Computed values

iron nickel phosphide (FeNiP) (P-62m, hexagonal) by DFT-r2SCAN -> first-neighbor distance r(Fe–P) 2.19 Å, first-neighbor distance r(Ni–P) 2.34 Å
Tl2GeF6 (P-3m1) by DFT-r2SCAN -> first-neighbor distance r(Ge–F) 1.81 Å, first-neighbor distance r(Tl–F) 2.96 Å
Hg<sub>2</sub>SeIBr (C2/m, monoclinic) by r2SCAN+rVV10 -> first-neighbor distance r(Hg–Se) 2.47 Å, first-neighbor distance r(Hg–Br) 2.50 Å, first-neighbor distance r(Hg–I) 2.78 Å
AgW(PO<sub>4</sub>)<sub>2</sub> (C2/m, monoclinic) by r2SCAN+U -> first-neighbor distance r(P–O) 1.48 Å, first-neighbor distance r(W–O) 1.95 Å, first-neighbor distance r(Ag–O) 2.15 Å
lanthanum nickel fluoride (LaNiF<sub>5</sub>) (C2/c, monoclinic) by r2SCAN+U -> first-neighbor distance r(Ni–F) 1.96 Å, first-neighbor distance r(La–F) 2.28 Å
Y2NiRh (Amm2) by DFT-r2SCAN -> first-neighbor distance r(Ni–Rh) 2.58 Å, first-neighbor distance r(Y–Ni) 2.88 Å, first-neighbor distance r(Y–Rh) 2.88 Å
strontium magnesium oxide (Sr<sub>3</sub>MgO) (Pm-3m, cubic) by r2SCAN+rVV10 -> first-neighbor distance r(Sr–O) 2.64 Å, first-neighbor distance r(Sr–Mg) 3.74 Å
Ba-In-Sn compound Ba<sub>3</sub>In<sub>2</sub>Sn<sub>2</sub> (C2/m, monoclinic) by DFT-r2SCAN -> first-neighbor distance r(In–Sn) 2.88 Å, first-neighbor distance r(Ba–In) 3.58 Å, first-neighbor distance r(Ba–Sn) 3.58 Å
YFeSi2 (P21/m) by DFT-r2SCAN -> first-neighbor distance r(Fe–Si) 2.24 Å, first-neighbor distance r(Y–Si) 2.88 Å
FeRuAlSi (F-43m) by DFT-r2SCAN -> first-neighbor distance r(Fe–Al) 2.48 Å, first-neighbor distance r(Fe–Si) 2.48 Å, first-neighbor distance r(Ru–Al) 2.48 Å
Sr-Pt-In-Al compound Sr<sub>2</sub>Pt<sub>3</sub>InAl<sub>4</sub> (P-4m2, tetragonal) by DFT-r2SCAN -> first-neighbor distance r(Pt–Al) 2.53 Å, first-neighbor distance r(In–Al) 2.68 Å, first-neighbor distance r(Sr–Al) 3.32 Å
Cs<sub>6</sub>HI<sub>3</sub>Cl<sub>2</sub> (C2/m, monoclinic) by r2SCAN+rVV10 -> first-neighbor distance r(Cs–H) 3.32 Å, first-neighbor distance r(Cs–Cl) 3.47 Å, first-neighbor distance r(Cs–I) 3.76 Å
ordered Hg<sub>0.5</sub>Cd<sub>0.5</sub>At<sub>2</sub> (P-4m2, tetragonal) by r2SCAN+rVV10 -> first-neighbor distance r(Cd–At) 2.89 Å, first-neighbor distance r(Hg–At) 2.91 Å
La-Ag-In-Sn compound La<sub>2</sub>Ag<sub>4</sub>InSn<sub>3</sub> (P-4m2, tetragonal) by DFT-r2SCAN -> first-neighbor distance r(Ag–Sn) 2.66 Å, first-neighbor distance r(Ag–In) 2.81 Å, first-neighbor distance r(La–Sn) 3.45 Å
LiAg2RuF8 (P2/m) by DFT-r2SCAN -> first-neighbor distance r(Li–F) 1.79 Å, first-neighbor distance r(Ru–F) 1.89 Å, first-neighbor distance r(Ag–F) 2.23 Å
gold zinc antimonide (Au<sub>6</sub>ZnSb) (P4/mmm, tetragonal) by DFT-r2SCAN -> distance between nearest gold atoms 2.86 Å, first-neighbor distance r(Au–Zn) 2.86 Å, first-neighbor distance r(Au–Sb) 2.88 Å
scandium magnesium gold silicide (ScMgAu<sub>2</sub>Si<sub>2</sub>) (P-6m2, hexagonal) by DFT-r2SCAN -> first-neighbor distance r(Au–Si) 2.49 Å, first-neighbor distance r(Sc–Si) 2.78 Å, first-neighbor distance r(Mg–Au) 2.84 Å
C<sub>13</sub>H<sub>12</sub>BrCl<sub>2</sub>NO<sub>5</sub> (P-1, triclinic) by r2SCAN+rVV10 -> first-neighbor distance r(C–H) 1.08 Å, first-neighbor distance r(C–O) 1.21 Å, distance between nearest carbon atoms 1.33 Å, first-neighbor distance r(C–N) 1.37 Å, first-neighbor distance r(C–Cl) 1.68 Å, first-neighbor distance r(C–Br) 1.86 Å
francium radium uranium oxide (Fr<sub>2</sub>RaU<sub>2</sub>O<sub>7</sub>) (I4/mmm, tetragonal) by r2SCAN+U -> first-neighbor distance r(U–O) 1.97 Å, first-neighbor distance r(Ra–O) 3.01 Å, first-neighbor distance r(Fr–O) 3.18 Å
sodium cadmium uranium chloride (Na<sub>2</sub>CdUCl<sub>8</sub>) (P2/m, monoclinic) by r2SCAN+U -> first-neighbor distance r(Cd–Cl) 2.46 Å, first-neighbor distance r(U–Cl) 2.61 Å, first-neighbor distance r(Na–Cl) 2.73 Å
C17H15CdNO6 (#15) by r2SCAN+rVV10 -> first-neighbor distance r(H–C) 1.08 Å, first-neighbor distance r(C–O) 1.26 Å, first-neighbor distance r(N–C) 1.34 Å, distance between nearest carbon atoms 1.38 Å, first-neighbor distance r(N–Cd) 2.27 Å
CuSn(SO<sub>4</sub>)<sub>2</sub> (P-1, triclinic) by r2SCAN+U -> first-neighbor distance r(S–O) 1.47 Å, first-neighbor distance r(Cu–O) 1.98 Å, first-neighbor distance r(Sn–O) 2.72 Å
Mg-Rh-Zn compound Mg<sub>4</sub>Rh<sub>3</sub>Zn (I4/mmm, tetragonal) by DFT-r2SCAN -> first-neighbor distance r(Mg–Rh) 2.65 Å, first-neighbor distance r(Mg–Zn) 2.73 Å
RbPN<sub>2</sub> (C2/c, monoclinic) by DFT-r2SCAN -> first-neighbor distance r(P–N) 1.66 Å, first-neighbor distance r(Rb–N) 3.14 Å